Simulation summary

When a neutral vacancy on the Ni sublattice in pyrite-type NiAs₂ (Pa-3, No. 205) (As-rich case, periodic cell with 24 atoms) is calculated with DFT-PBEsol (remark: doubtful: it includes the strain energy of another functional's geometry), the formation energy E_f is 2.11 eV. When tetragonal MgZnO₂ (magnesium zinc oxide) (P-4m2, No. 115) is calculated with SevenNet-0 (machine-learned potential), the C44 is 69.14 GPa, the Voigt-Reuss-Hill Poisson ratio ν_VRH is 0.342, the longitudinal sound speed in the polycrystalline material is 6.589 km s⁻¹, the speed of sound (shear waves, polycrystal) is 3.225 km s⁻¹ and the Debye temperature from elastic constants is 466.2 K. We ran PBEsol+D3 on a freestanding sheet of rhombohedral In₂TeSe (R3m, No. 160) (1L) (remark: doubtful) and found that its electron affinity (EA) is 4.27 eV. We ran PET-MAD-S 1.6 (machine-learned potential) on orthorhombic Ga₄AlSb₅ (gallium aluminum antimonide) (Imm2, No. 44) and found that its bulk elastic modulus is 49 GPa. When a neutral vacancy on the In sublattice (site 2 of 2) in monoclinic Sc₄In₃N₇ (scandium indium nitride) (C2/m, No. 12) (cell size N_atoms = 42) is calculated with DFT-PBE, the mean radial displacement of the defect's first coordination shell (positive outward) is 0.171 angstrom and the maximum displacement of a host atom from its unrelaxed position is 0.175 angstrom. When a (100)-oriented surface of orthorhombic HfZrO₄ (hafnium zirconium oxide) (Pmmn, No. 59) (t_film = 3.5 Å) is calculated with PBE0@PBE, the calculated direct gap E_g,dir is 6.310 eV. When the (110) surface of ZrNbCN (P4/mmm) (6.9 Å film) is calculated with rSCAN, the WF is 2.97 eV. We ran MACE-MPA-0 (machine-learned potential) on a neutral vacancy on the Zr sublattice in tetragonal HfZrC₂ (hafnium zirconium carbide) (P4/mmm, No. 123) (32-atom cell, chemical potentials of the pure elements) and found that its formation energy E_f is 7.99 eV. When trigonal TiMoC (titanium molybdenum carbide) (P3m1, No. 156) is calculated with DFT-PBE, the wavenumber of the lowest-lying optical phonon at the Brillouin zone centre (negative if imaginary) is 171.2 1/cm. We ran r2SCAN+rVV10 on a sheet of TiSnS4 (Cm) (2 layers) (remark: doubtful) and found that its electron affinity (EA) is 6.41 eV. We ran DFT-PBEsol on a (100)-oriented surface of monoclinic intermetallic W₂Mo₃ (C2/m, No. 12) (t_film = 19.2 Å) and found that its specific surface energy is 3.44 J m⁻². When a (101)-oriented surface of tetragonal intermetallic RbAu₄In₂ (I4/mcm, No. 140) (t_film = 12.1 Å) is calculated with r2SCAN+SOC, the calculated E_g is 0.00 eV.